At the r²SCAN+rVV10 level, one H2 molecule in a-Y2O3 (static, min.-energy site, 1 cell, d(center–nearest atom) = 2.44 Å in pristine glass, min. contact d(H···O) = 2.27 Å) (remark: a learned potential made the glass; for the intact gas, which may also react with the glass) shows a highest harmonic vibrational wavenumber of the guest in the rigid glass of 4170 cm-1, a harmonic vibrational frequency of the guest's 2nd highest mode with the glass atoms frozen of 660 cm-1, a harmonic vibrational frequency of the guest's 3rd highest mode with the glass atoms frozen of 610 cm-1, an ω_harm of the guest (4th highest mode, fixed host) of 410 cm-1, an ω_harm of the guest (5th highest mode, fixed host) of 340 cm-1 and an ω_harm of the guest (6th highest mode, fixed host) of 240 cm-1.
At the r²SCAN level, a Zn atom (bonded to 4 O; 2.03 Å from the defect) at an O vacancy (charge +2; the missing O was bonded to 3 In and 1 Zn; nearest metals Zn at 2.0 Å, In at 2.4 Å, In at 2.5 Å, In at 2.6 Å and In at 3.3 Å) in amorphous In-Zn oxide (In:Zn = 2:1) (remark: such values missed their lab check; a learned potential made the glass) shows a ⁶⁷Zn C_Q of -20.7 MHz and an electric-field-gradient (EFG) asymmetry η of 0.57.
At the RPBE//r²SCAN+rVV10 level, the reaction O-H* + Hf(NEtMe)4 → O-Hf(NEtMe)3* + HNEtMe (first ligand exchange) on hydroxylated m-HfO2(-111) with 2.3 terminal OH, 2.3 bridging OH and 2.3 H2O per nm² (in-plane supercell area of 1.31 nm²) (remark: not checked against measurements) shows an overall reaction energy at the most favourable site found (isolated reactants → isolated products) of 0.35 eV and an energy change on going from infinitely separated reactants to surface-bound products, before any desorb of 1.05 eV.
At the r²SCAN level, a Ga atom (bonded to 4 O; 2.79 Å from the defect) at interstitial H (charge +1; as a hydroxyl; nearest metals Zn at 2.4 Å, In at 2.5 Å, Zn at 2.7 Å, In at 2.8 Å and Ga at 2.8 Å) in a-In–Ga–Zn–O with cation ratio In:Ga:Zn = 3:1:2 (remark: such values missed their lab check; a learned potential made the glass) shows a ⁷¹Ga quadrupole coupling C_Q (eQV_zz/h) of 12.4 MHz and an electric-field-gradient (EFG) asymmetry η of 0.15.
At the r²SCAN+rVV10 level, non-polar orthorhombic (Pbcn) HfO2 with Al on 6.25% of the cation sites and H on 3.12% of the anion sites (stress-free, one quasi-random Hf30Al2O62H2 cell) shows a CN_eff(H) of 2.5 and an average first-shell bond length of H of 2.166 Å.
At the HSE06-D3(BJ)//r²SCAN+rVV10 level, the reaction Cl(g) + H* → HCl(g) (abstraction by a radical) at a surface C atom on 4H-SiC(000-1) surface covered with H atoms (in-plane supercell area of 0.98 nm²) (remark: r2SCAN+rVV10 missed its lab check on barriers; a state is metallic, and so sensitive to the k-mesh; its electronic state is in doubt; no saddle was found; the surface has already gained unpaired spins) shows an energy barrier relative to the adsorbed reactants of 0.59 eV.
According to r²SCAN+rVV10 on rev-vdW-DF2 geometries, an ordered monolayer of the phosphonic acid C12H11O3P (R-PO(OH)2 → RPO3H* + ½ H2, R = biphenyl-4-yl) on clean Ir(111) (areal density 4.49 nm⁻², 2-molecule supercell) (remark: not checked against measurements) has a Φ_bare of 5.64 eV.
According to binary-encounter-Bethe (BEB) theory on G0W0 levels//ωB97X-D3(BJ), gaseous AlH(OH2) (name: aquahydridoaluminium) (remark: not checked against measurements; a structure keeps a stray imaginary mode) has a Maxwellian electron-impact ionization rate coefficient at Te = 2 eV of 1.5e-15 m³/s, a Maxwellian electron-impact ionization rate coefficient at Te = 3 eV of 6.8e-15 m³/s, a Maxwellian electron-impact ionization rate coefficient at Te = 5 eV of 2.6e-14 m³/s and a Maxwellian electron-impact ionization rate coefficient at Te = 10 eV of 8.5e-14 m³/s.
At the GGA-PBEsol level, a defect pair of a missing tantalum atom and a cobalt-on-tantalum substitution in WC-type TaN (in the energetically most favorable arrangement on its migration route) (remark: a doubtful electronic state; not checked against measurements) shows a site-projected magnetic moment at the solute, μ_solute of 1.5 μB and a change in total magnetic moment due to the defect of 2.0 μB.
According to B2GP-PLYP-D3(BJ)//ωB97X-D3(BJ), the gas-phase ion-pair formation e⁻ + Ta(CH2SiMe3)Cl4 → Ta(CH2SiMe3)Cl3⁺ + Cl⁻ + e⁻ (remark: not checked against measurements) has an Eth (thermochemical, 0 K) of 6.80 eV.
At the rev-vdW-DF2 level, the band of the antisymmetric N-H stretch of NH2 bonded to Si (the higher in wavenumber of 2 such; one mode per cell) at the reacting site before the step N-H* + SiMe3(NMe2) → N-SiMe3* + HNMe2 on a-Si3N4 surface (4.3 NH2 nm⁻², 4.3 NH nm⁻²) (in-plane cell area of 1.2 nm²) (remark: not checked against measurements; one small patch, and a learned potential made the glass) shows a surface-normal component of the infrared intensity per cell of 3.1 km/mol.
According to optB88-vdW//rev-vdW-DF2, the reaction TiF4* + H* → TiF3* + HF* on Si-terminated C54-TiSi2(111) precovered with 17.6 H per nm² (1.36 nm² cell) (remark: the same calculation in rev-vdW-DF2 missed its lab check on clean surfaces' barriers; the surface itself rearranges; the layer has a lower arrangement that the search missed; the barrier may be too high, as the path starts above the reactants' lowest state; the layer rearranges into a higher form than its reference, and a lower one may exist; the search may have missed a lower arrangement of the layer; may include a further rebuilding of the surface; a lower path, on which other bonds change too, may exist; the barrier may be too low, as DFT didn't follow the whole path) has a transition-state energy relative to the separately adsorbed reactants of 2.94 eV.
At the PBEsol on HSE06 geometries level, a Si dangling bond (backed by two Si and one O) with added F (charge 0; 0.1 Å into the amorphous SiO2 from the Si/SiO2 interface at the channel's upper face; nearest its centre are Si at 0.8 Å, F at 0.8 Å and O at 2.0 Å) in a stack of La-doped HfO2/SiO2/Si(001) (remark: atoms' shifts narrowly missed their lab check; one small model of the interface) shows an initial-state O 1s binding energy shift due to the defect, for a single atom 3.7 Å from the defect centre of 0.00 eV, an initial-state Si 2p binding energy shift due to the defect, for a single atom 3.8 Å from the defect centre of 0.03 eV, an initial-state O 1s binding energy shift due to the defect, for a single atom 3.8 Å from the defect centre of 0.01 eV, a change in Si 2p binding energy on introducing the defect (initial-state model, single atom, lower in value of 2 kinds of site 3.9 Å from the defect centre) of -0.04 eV, an initial-state Si 2p core-level shift (CLS) in binding energy due to the defect for a single atom at 3.9 Å from its centre (higher in value of 2 inequivalent sites there) of 0.03 eV and an initial-state Si 2p binding energy shift due to the defect, for a single atom 4.0 Å from the defect centre of -0.02 eV.
According to r²SCAN on r²SCAN+rVV10 geometries, a surface N atom (bonded to 2 Al, and to Ti of the adsorbate; 0.3 Å above the adsorbate-free surface's top heavy atom) beside the adsorbed product of the step TiCl4 → TiCl3* + Cl* on bare AlN(10-10) (coverage 1.08 per nm²) (remark: the product may have lower forms) has a ground-state partial charge on N from Bader analysis of -1.76 e and a N Bader charge (core-hole state, incl. hole charge) of -1.43 e.
According to LAK on r²SCAN geometries, an In atom (bonded to 5 O; 2.99 Å from the defect) at an O vacancy holding two H (charge +2; as one H on metal and a hydroxyl; the missing O was bonded to 2 In and 2 Ga; nearest metals Ga at 2.0 Å, In at 2.3 Å, Ga at 2.3 Å, In at 3.0 Å and In at 3.3 Å) in amorphous In-Ga mixed oxide with a molar In-to-Ga ratio of 1:1 (remark: such values missed their lab check, which had only other elements; a learned potential made the glass; the sign means little, as η is near 1) has a ¹¹⁵In quadrupole coupling C_Q (eQV_zz/h) of 239 MHz.
At the r²SCAN with semicore states level, a Zn atom (bonded to 4 O at 1.97 to 2.05 Å) in a-In–Ga–Zn–O with cation ratio In:Ga:Zn = 2:1:3 (quenched structure 5, no defects) (remark: such values missed their lab check; a learned potential made the glass) shows a ⁶⁷Zn C_Q of -11.6 MHz.
At the LDA level, the antipolar Pbca phase of HfO2 with Gd substituted on 6.25% of the cation sites and 1.56% of the O sites vacant for charge compensation (on a (001) polar-phase template at 0% epitaxial strain, in its own energetically favored orientation, one Hf30Gd2O63 quasirandom configuration) (remark: not checked against measurements) shows a total energy difference with respect to the Pca2_1 ferroelectric film of -11.3 meV per formula unit.
At the r²SCAN+rVV10 level, the reaction Si-CH3 + H2S → Si-SH + CH4 of one molecule with one Si-CH3 bond in porous organosilicate glass (SiCOH) with two methyl groups to three Si (modelled as Si27C18O45H54) (at one 1.84 Å bond picked for a low transition state, with the attacked Si bonded to 3 O and 1 C, and the leaving C to 3 H and 1 Si at angles of 111°, 111° and 112° to the bond, at the transition state) (remark: the glass is a bond-switching model) shows a Bader charge on the attacked Si atom of 3.14 e, a Bader effective charge of the departing C atom of -0.57 e, a net atomic charge of the molecule's S from Bader analysis of -0.49 e and a QTAIM charge of the transferred H atom of 0.14 e.
At the TASK level, interstitial oxygen near the interface between amorphous HfO2 and the underlying amorphous In2O3 (layer: amorphous HfO2, distance from interface 1: 2.5 Å, bonded atoms: 2 Hf + 1 O (charge +2), 3 Hf (charge -2)) (remark: one site in one model; a metastable level in HSE06; the defect moves or rebonds away from this site; the same calculation in HSE06 missed its lab check) shows a (0/-1) charge transition level above the a-In2O3 VBM of 0.91 eV.
According to GGA-PBEsol, an ordered alloy formed by replacing 1 out of every 16 Ru atoms with Al in Ru [No. 194] (P-6m2 Ru15Al cell, zero net charge, [0001] tensile loading, transverse and shear stresses relaxed) has a σ_true (tension, ε = 1%) of 5.05 GPa, a σ_true (tension, ε = 2.5%) of 12.1 GPa, a σ_true (tension, ε = 5%) of 22.2 GPa, a σ_true (tension, ε = 7.5%) of 30.3 GPa, a σ_true (tension, ε = 10%) of 34.7 GPa and a σ_true (tension, ε = 12.5%) of 36.0 GPa.
According to HSE06 ΔSCF on r²SCAN geometries, an O atom (neighbours Zn at 1.90 Å (which has 4 O), Zn at 1.91 Å (3 O), Zn at 1.94 Å (4 O), Zn at 2.07 Å (4 O); 3.23 Å from the defect) at an O vacancy holding two H (charge 0; as two H on metals; the missing O was bonded to 1 Ga and 3 Zn; nearest metals Ga at 1.8 Å, Zn at 2.0 Å, Zn at 2.7 Å, Zn at 2.8 Å and Zn at 3.1 Å) in amorphous Ga-Zn mixed oxide with a molar Ga-to-Zn ratio of 1:5 (remark: not checked against measurements; a learned potential made the glass) has an O 1s core-level binding energy shift relative to the O average in the defect-free film of -0.03 eV.
At the RPBE ΔSCF on r²SCAN+rVV10 geometries level, a surface Al atom (bonded to 6 Ni and 4 Al, and to Cl and W of the adsorbate; 0.1 Å above the adsorbate-free surface's top heavy atom) beside intact adsorbed WCl6 on bare, unpassivated (110) NiAl (at a coverage of 1.08/nm²) (remark: its lab check passed, but had no case like this; partly dissociated, with a bond stretched by over 18%; may be in another magnetic state; its calibration, in a metal, may not carry over; at best metastable, as a reacted form is lower) shows a BE(Al 2p3/2) relative to the Fermi edge with single-line experimental calibration of 72.85 eV.
At the PBEsol on r²SCAN geometries level, the recoil ejection of B from the surface of free-standing single-layer hexagonal BN (B recoil perpendicular to and away from the surface, outermost site, 3 B–N surface bonds, cell area 4.06 nm², 0 K) (remark: not checked against measurements) shows an E_removal (neutral B to infinite separation, unrelaxed) of 17.41 eV.
According to RPBE, BAs [No. 216] ([100] tensile test at a constant confining pressure of 4 GPa, other stresses relaxed, stress and strain measured from the hydrostatically compressed state) has a σ_true (tension, ε = 15%) of 34.8 GPa, a σ_true (tension, ε = 17.5%) of 39.4 GPa, a σ_true (tension, ε = 20%) of 43.4 GPa, a σ_true (tension, ε = 22.5%) of 46.5 GPa, a σ_true (tension, ε = 25%) of 48.7 GPa and a σ_true (tension, ε = 27.5%) of 50.1 GPa.
At the HSE level, an O vacancy close to the o-HfO2(100)/a-Al2O3 heterointerface (2.8 Å on the HfO2 (orthorhombic) side of interface 2, site bonded to 4 hafnium atoms) (remark: one site in one model; this method missed its lab check) shows an a_iso (177Hf, atom with the most spin, q = +1) of 58.6 MHz.
At the ωB97M-V/SMD//B3LYP-D4 level, the first transition state in the aqueous cleavage of the Ge-O bond of Ge(OGeH3)2(OH)-OGeH3 (a cluster model of GeO2) by OH⁻ (3 further explicit waters, etchant at 1 mol/L, associative path; at this point: Ge-O forms and 2 H transfers) shows a Ge-O WBO (bond to leaving group) of 0.74, an IAO atomic charge at the Ge centre of 1.69 e, a leaving O atom charge (IAO) of -0.94 e and a Wiberg bond index of the forming Ge–O bond of 0.24.
According to PBE0-D3(BJ) on r²SCAN+rVV10 geometries, the reaction Si-O + NH3 → Si-NH2 + H-O of one molecule with one Si-O bond in SiO2 (amorphous, densified) (breaking one 1.65 Å bond, chosen for its low saddle-point energy, between an attacked Si with 4 O ligands and a leaving O linking 2 Si at an angle of 123°) (remark: the glass is a bond-switching model) has a calculated band gap Eg at Γ of the pristine host (no molecule present) of 8.34 eV, a calculated cell bandgap at the Γ point with the molecule adjacent, prior to reaction of 7.58 eV, a calculated Eg(Γ) at the transition state of 7.11 eV and a calculated zone-centre energy gap of the cell at the product geometry of 7.54 eV.
According to TASK, interstitial H near the interface of amorphous HfO2 on monolayer WS2 (5.6 Å into the amorphous HfO2 from interface 2, bonded to 1 O at charge +1, bonded to 3 Hf at charge -1) (remark: one site in one model; one charge is only metastable; the H stays a proton, with its electrons on the stack's own atoms; its depth differs with its charge; the same calculation in HSE06 missed its lab check) has an energy separation from the monolayer WS2 VBM up to the (+1/0) transition level of 4.70 eV.
At the B3LYP-D4/C-PCM with no outer waters level, [Co(C3H4N2)2(OH)(H2O)3]+ (solvent: water) (octahedral, quartet, ligand bound by 2 ring N, protonated at ring N ×2; ligand, in any protonation state: pyrazole) shows an O-H bond distance (most positive H) of 0.971 Å, a ZPE correction of 606.6 kJ mol⁻¹ and a number of atoms directly bonded to the cobalt atom of 6.
According to r²SCAN+rVV10, the reaction Cr* + 3 F* + 3 SiCl4(g) → Cr vacancy + CrCl3(g) + 3 SiFCl3(g) at a top Cr atom (originally bonded to 5 F) on fivefold site of CrF3(01-12) (surface area of 1.27 nm² per cell) (remark: this method missed its lab check on which materials etch; includes a rearrangement of the surface) has a ΔE_rxn per atom removed (overall reaction) of 4.29 eV.
At the r²SCAN level, monoclinic (P21/c) Hf0.25Zr0.75O2 with Si on 6.25% of the cation sites (stress-free, one quasi-random Zr23Hf7Si2O64 cell) (remark: not checked against measurements) shows a shortest lattice parameter of the pseudocubic cell of 5.141 Å, a median of the three pseudocubic lattice parameters of 5.176 Å and a max(apc, bpc, cpc) of 5.372 Å.
According to B2GP-PLYP-D3(BJ)//ωB97X-D3(BJ), the gas-phase dissociative ionization e⁻ + Hf(NMe2)3(OAc) → Hf(NMe2)3 + OAc⁺ (rearranged) + 2 e⁻ (remark: not checked against measurements) has an Eth (thermochemical, 0 K) of 13.57 eV.